Calculated properties

crystal & symmetry & case & functional & remark & result \\
\hline
AuAl2 & Fm-3m & Pt migration by the vacancy mechanism, starting from Pt on Al's site and a vacancy of Al, whose lowest pair has Pt moved to Au's site & PBEsol on r2SCAN geometries & not checked against measurements; the host rearranges differently round the pair and the lone vacancy & solute-vacancy binding energy (positive if they attract) 0.75 eV \\
bixbyite In2O3 & - & Zr incorporated on the In sublattice neighboring an interstitial F atom, most favourable atomic arrangement for each defect charge & r²SCAN & not checked against measurements & relaxation volume (charge 0) 5.2 Å³; slope of the formation energy with tensile biaxial strain in the (001) plane (charge 0, minimum over orientations) -59 meV/%; slope of the formation energy with tensile biaxial strain in the (001) plane (charge 0, maximum over orientations) -50 meV/%; slope of the formation energy with tensile strain under uniaxial stress along [110] (charge 0, minimum over orientations) -39 meV/%; slope of the formation energy with tensile strain under uniaxial stress along [110] (charge 0, maximum over orientations) 0 meV/% \\
H_i near the SiO2/Si0.5Ge0.5(001) interface, Si0.5Ge0.5 strained to Si & - & 1.1 Å into the amorphous SiO2 from interface 2, bonded to 1 O at charge +1, bonded to 1 Si at charge -1, Fermi level at the VBM of Si0.5Ge0.5, against H2 molecules & HISS & one site in one model; its rebonding leaves an atom further out short of a bond; not checked against measurements & formation energy (charge 0) 1.20 eV \\
α-cristobalite SiO2(101) with 4.9 NH2 per nm² & - & etch step (*O)2SiF2 + HF(g) + NH3(g) → (*O)SiF3 + *OH + NH3(g) (HF breaking the Si-O back bond, with NH3 as the proton's relay; once the site has reacted with 1 HF), 1.63 nm² cell & r2SCAN+rVV10 & the saddle covers only part of the step; the surface is metastable, as it has a lower form; so low a frequency is only rough & lower bound on the transition state's imaginary frequency 132 cm-1 \\
rock salt PbSe & - & interstitial Ar atom, chemical potentials referenced to the elemental phases & r2SCAN+rVV10 with HSE06 band edges & a lower state may be missing; not checked against measurements & formation energy with Fermi level in mid gap 3.00 eV; most stable charge with Fermi level in mid gap 0.00 e \\
HfSiO4 & I41/amd & N on O's site next to N on O's site, charge -1, spin 1/2, about C1 symmetry, nucleus: Hf with 7 O at 2.10 to 2.34 Å and 1 N at 2.19 Å, 4.74 Å from the atom with the most spin & DD-PBE0 on HSE06 geometries & this charge is never the stable one; the isotropic part lacks core polarization & isotropic ¹⁷⁷Hf hyperfine coupling a 16.8 MHz; axial ¹⁷⁷Hf hyperfine coupling b (A∥ = a + 2b) 1.84 MHz \\
ferroelectric orthorhombic HfO2 & - & Sr incorporated on the Hf sublattice neighboring Sr incorporated on the Hf sublattice, charge 0, spin 1, about C1 symmetry, nucleus: Hf with 7 O at 2.02 to 2.27 Å, 4.01 Å from the atom with the most spin & r2SCAN on HSE06 geometries & the electron may be partly the host's own & net spin on the atom (in its Voronoi cell) 0.010 electrons \\
YCoSi2 & Cmcm, orthorhombic & (010) surface orientation, in-plane transport direction orthogonal to [001], no grain boundaries, purely diffuse surface scattering & r2SCAN + a Boltzmann size-effect model & not checked against measurements; its bulk resistivity comes from a calculation that missed its lab check & square-wire resistivity at 295 K (5 nm wide) 40.5 μΩ cm; square-wire resistivity at 295 K (10 nm wide) 29.8 μΩ cm; square-wire resistivity at 295 K (20 nm wide) 24.7 μΩ cm \\
gaseous TeCl(NHtBu) & - & name: (tert-butylamido)chlorotellurium & binary-encounter-Bethe (BEB) theory on G0W0 levels//ωB97X-D3(BJ) & not checked against measurements & electron-impact ionization rate coefficient (Maxwellian electrons, kT = 2 eV) 9.5e-16 m³/s; electron-impact ionization rate coefficient (Maxwellian electrons, kT = 3 eV) 6.4e-15 m³/s; electron-impact ionization rate coefficient (Maxwellian electrons, kT = 5 eV) 3.7e-14 m³/s; electron-impact ionization rate coefficient (Maxwellian electrons, kT = 10 eV) 1.8e-13 m³/s \\
H/Ru(0001) (1 ML, fcc hollow) & - & C atom (in a molecule with no bond to the surface; bonded to 3 H and C; one of 2 alike) of intact adsorbed AlMe2(OiPr), adsorbed at a surface density of 0.99 × 10¹⁴ per cm² & r2SCAN ΔSCF on r2SCAN+rVV10 geometries & its lab check passed, but had no case like this; at best metastable, as a reacted form is lower & core-level C 1s binding energy (from the Fermi level, calibrated to one measured line) 283.94 eV \\
the gas-phase dissociative ionization e⁻ + SeMe(OtBu) → Se(OtBu)⁺ + CH3 + 2 e⁻ & - & - & r2SCAN-D4//ωB97X-D3(BJ) & not checked against measurements & thermochemical threshold energy at 0 K 10.37 eV \\
amorphous oxide of In and Ga in the atomic ratio 2:1 & - & O atom (neighbours In at 2.05 Å (which has 5 O), In at 2.09 Å (5 O), In at 2.19 Å (6 O); 2.8 Å from the defect) at interstitial H (charge -1; as H on metal; nearest metals Ga at 1.6 Å, In at 2.3 Å, In at 2.9 Å, In at 3.5 Å and In at 3.6 Å) & HSE06 on r2SCAN geometries & such values missed their lab check; a learned potential made the glass; usually not the lowest form at this charge; includes a lasting rearrangement of the glass; the sign means little, as η is near 1 & quadrupole coupling C_Q of ¹⁷O -5.55 MHz; field-gradient asymmetry η 0.90 \\